When tetragonal NbCo2Ni (space group P4/mmm) is calculated with DFT (r2SCAN), the a-axis length is 3.662 Å, the c lattice constant is 3.541 Å, the mass density is 9.424 g/cm3 and the average nearest-neighbor distance is 2.547 Å.